Calculated properties

At the r2SCAN+rVV10 level, the band of the O-H stretch of weakly hydrogen-bonded OH bonded to Si (the lower in wavenumber of 2 such; one mode per cell) at the reacting site before the step O-SiMe3* + AlMe2(OiPr) → O-AlMe(OiPr)* + SiMe4 (earlier: SiMe3(NMe2) binds at O-H and loses NMe2 as HNMe2) on α-cristobalite SiO2(101) with 4.9 single silanols per nm² (1.6 nm² cell) (remark: not checked against measurements) shows an infrared intensity I⊥ (per cell, field perpendicular to the surface plane) of 17 km/mol.
At the rev-vdW-DF2 level, the band of the Si-B stretch of BH2 bonded to two Si (one mode per cell) at the reacting site after the step BH3(g) → BH2* + H* (at neighbouring atoms of two dimers in one row (bare Si and bare Si)) on otherwise H-covered Si(001)-2×1 (2.4 nm² cell) (remark: not checked against measurements; the product may have lower forms) shows an infrared intensity I⊥ (per cell, field perpendicular to the surface plane) of 0.0 km/mol.
At the DFT-PBEsol level, the band of the bend of CH bonded to two C and Ru (mixed with the bend of NH bonded to C and Ru; C-C stretch of CH bonded to two C and Ru; the 4th highest in wavenumber of 7 such; 3 modes per cell) at the reacting site after the step aniline → NHPh* + H* (aniline dissociates at a bond to H) on pristine Ru(0001) (slab model with a cell area of 1.0 nm²) (remark: not checked against measurements; the product may have lower forms) shows an infrared intensity I⊥ (per cell, field perpendicular to the surface plane) of 0.6 km/mol.
According to rev-vdW-DF2, the band of the scissor of CH2 bonded to C and Ru (mixed with the C-C stretch of CH2 bonded to C and Ru; 2 modes per cell) at the reacting site after the step Ru(dmbd)(CO)3 → Ru(dmbd)(CO)2* + CO* (dmbd = 2,3-dimethylbutadiene) on bare Mo(110) (1.1 nm² cell) (remark: not checked against measurements; the product may have lower forms) has an infrared intensity I⊥ (per cell, field perpendicular to the surface plane) of 0.0 km/mol.
At the DFT-PBEsol level, the band of the O-H stretch of hydrogen-bonded OH bonded to Ga and In (the lower in wavenumber of 2 such; one mode per cell) at the reacting site after the step O-H* + MoO2Cl2 → O-MoO2Cl* + HCl on OH-terminated amorphous InGaZnO4 (6.9 OH nm⁻²) (slab model with a cell area of 1.2 nm²) (remark: not checked against measurements; one small patch, and a learned potential made the glass; the product may have lower forms) shows an infrared intensity I⊥ (per cell, field perpendicular to the surface plane) of 16 km/mol.
At the DFT-PBEsol level, the band of the antisymmetric N-C stretch of CH3 bonded to N (mixed with the rock of CH3 bonded to N; one mode per cell) at the reacting site after the step SiMe3(NMe2) → SiMe3* + NMe2* on bare β-Si3N4(0001) (1.5 nm² cell) (remark: not checked against measurements; the product may have lower forms; rough, from few k-points) shows an infrared intensity per cell, sum of the two in-plane polarizations of 110 km/mol.
At the rev-vdW-DF2 level, the band of the Hf-O stretch of O bonded to Hf and Mo (mixed with the skeletal bend at Mo bonded to four F and three O; symmetric Mo-F stretch of F bonded to Hf and Mo; one mode per cell) at the reacting site after the step O-MoF5* + H2O → O-MoF4(OH)* + HF (earlier: MoF6 binds at O-H and loses F as HF) on hydroxylated (-111) face of monoclinic-phase HfO2 with singly coordinated OH at 2.3 nm⁻² and bridging OH at 2.3 nm⁻² (slab model with a cell area of 1.3 nm²) (remark: not checked against measurements; other bonds also changed, which the equation doesn't show; the product may have lower forms; less sure, as it couples to atoms that were held) shows an infrared intensity I⊥ (per cell, field perpendicular to the surface plane) of 26 km/mol.
At the DFT-PBEsol level, the band of the O-H stretch of OH bonded to Al (the lower in wavenumber of 2 such; one mode per cell) at the reacting site before the step O-H* + HfCl4 → O-HfCl3* + HCl on amorphous Al2O3 with 7.2 OH per nm² (1.1 nm² cell) (remark: not checked against measurements; one small patch, and a learned potential made the glass; other bonds also changed, which the equation doesn't show) shows an infrared intensity I⊥ (per cell, field perpendicular to the surface plane) of 27 km/mol.
At the r2SCAN+rVV10 level, the band of the rock of CH3 bonded to Al and Rh (the higher in wavenumber of 2 such; one mode per cell) at the reacting site before the step Cl* + AlMe2* → AlMe2Cl (earlier: AlMe2Cl monomer dissociates at its bond to Cl) on pristine Rh(111) (slab model with a cell area of 1.0 nm²) (remark: not checked against measurements) shows an infrared intensity I⊥ (per cell, field perpendicular to the surface plane) of 0.0 km/mol.